Calculated properties

According to r2SCAN, a palladium atom occupying a platinum lattice site in half-Heusler YbPtBi (1-in-16 replacement) has an average DOS within approximately ±0.4 eV of the Fermi level of 5.650 states/eV per atom.

According to rev-vdW-DF2, Hf2GaAl3 [R-3m] has an average DOS within approximately ±0.4 eV of the Fermi level of 0.360 states/eV per atom.

At the r2SCAN level, ZrRuP [P31m] shows an average DOS within approximately ±0.4 eV of the Fermi level of 0.484 states/eV per atom.

At the PBEsol level, a neutral barium vacancy (site 2 of 2) in Ba3Fe2SnO9 [P4/mmm] (30 atoms per supercell) shows an average DOS within approximately ±0.4 eV of the Fermi level of 0.314 states/eV per atom, a spin polarisation in the vicinity of the Fermi level of -16.40 %, a net spin magnetic moment per cell of 14.41 Bohr magnetons and a maximum spin magnetic moment on a single atom of 2.664 Bohr magnetons.

According to rVV10, a bromine atom occupying a nitrogen lattice site (3-fold site) in hexagonal ditungsten trinitride (1-in-24 replacement) has an average DOS within approximately ±0.4 eV of the Fermi level of 0.354 states/eV per atom.

At the r2SCAN level, a neutral niobium vacancy (14-fold site) in TiNb2As [P1] (32 atoms per supercell) shows an average DOS within approximately ±0.4 eV of the Fermi level of 0.799 states/eV per atom.

At the HSE06 level, a neutral phosphorus vacancy (site 1 of 2) in TaWMo4P6 [P1] (36 atoms per supercell) shows an average DOS within approximately ±0.4 eV of the Fermi level of 0.419 states/eV per atom.

At the MS2 level, a cadmium atom occupying a platinum lattice site in PtIn2 [Fm-3m] (25% Cd substitution) shows an average DOS within approximately ±0.4 eV of the Fermi level of 0.393 states/eV per atom.

At the r2SCAN+rVV10 level, a neutral oxygen interstitial defect in Pt3AuZn2 [P4/mmm] (24 atoms per supercell) shows an average DOS within approximately ±0.4 eV of the Fermi level of 0.338 states/eV per atom.

At the PBEsol level, Pb substituting for Sn in RuCuSn4 [Fmmm] (1 in 16) shows an average DOS within approximately ±0.4 eV of the Fermi level of 0.389 states/eV per atom.

At the r2SCAN level, Ni5O8 [R-3m] shows an average DOS within approximately ±0.4 eV of the Fermi level of 0.399 states/eV per atom, a spin polarisation in the vicinity of the Fermi level of 9.91 % and a maximum spin magnetic moment on a single atom of 1.672 Bohr magnetons.

At the r2SCAN level, a gold atom occupying a tungsten lattice site in hexagonal tungsten carbide [P-6m2] (1-in-18 replacement) shows an average DOS within approximately ±0.4 eV of the Fermi level of 0.201 states/eV per atom.

At the PBEsol level, a neutral Cu-on-Y antisite (18-fold site) in Y2Pt5Cu5 [Pmmm] (24-atom cell) shows an average DOS within approximately ±0.4 eV of the Fermi level of 0.467 states/eV per atom.

At the r2SCAN level, a neutral copper vacancy in MgSc4Ir2Cu [R-3m] (32 atoms per supercell) shows an average DOS within approximately ±0.4 eV of the Fermi level of 0.644 states/eV per atom.

According to mBEEF, a lead atom occupying an indium lattice site in CaAuIn [Pnma] (25% Pb substitution) has an average DOS within approximately ±0.4 eV of the Fermi level of 0.430 states/eV per atom.

At the HSE06 level, a neutral nitrogen vacancy in La2RhNiB2N2 [P-4m2] (32 atoms per supercell) shows an average DOS within approximately ±0.4 eV of the Fermi level of 0.251 states/eV per atom.

At the HSE06 level, ReW2Ni12 [I4/m] shows an average DOS within approximately ±0.4 eV of the Fermi level of 0.531 states/eV per atom and a mixing energy relative to ReNi4 and WNi4 in the I4/m structure of -1.477 meV per atom.

According to HSE12s, Y2Pt4Ge3Si [P-4m2] has an average DOS within approximately ±0.4 eV of the Fermi level of 0.384 states/eV per atom.

At the HSE12s level, PtAu [Pmmn] shows an average DOS within approximately ±0.4 eV of the Fermi level of 0.644 states/eV per atom.

According to r2SCAN+rVV10, a carbon atom occupying a boron lattice site in tetragonal diiron boride [I4/mcm] (1-in-8 replacement) has an average DOS within approximately ±0.4 eV of the Fermi level of 0.458 states/eV per atom, a spin polarisation in the vicinity of the Fermi level of -43.45 %, a net spin magnetic moment per cell of 36.78 Bohr magnetons and a maximum spin magnetic moment on a single atom of 2.509 Bohr magnetons.

According to HSE06, Ir3Rh [P63/mmc] has an average DOS within approximately ±0.4 eV of the Fermi level of 0.783 states/eV per atom.

According to r2SCAN, a tungsten atom occupying a niobium lattice site (14-fold site) in Nb8V [I4/mmm] (6.25% W substitution) has an average DOS within approximately ±0.4 eV of the Fermi level of 1.326 states/eV per atom.

According to PBEsol, a manganese atom occupying a gold lattice site in Nb3Au2 [I4/mmm] (1-in-10 replacement) has an average DOS within approximately ±0.4 eV of the Fermi level of 0.731 states/eV per atom, a spin polarisation in the vicinity of the Fermi level of -7.38 %, a net spin magnetic moment per cell of 3.198 Bohr magnetons and a maximum spin magnetic moment on a single atom of 3.185 Bohr magnetons.

According to MS1, a nitrogen atom occupying a carbon lattice site in Ti2CSb [R-3m] (1-in-7 replacement) has an average DOS within approximately ±0.4 eV of the Fermi level of 0.794 states/eV per atom.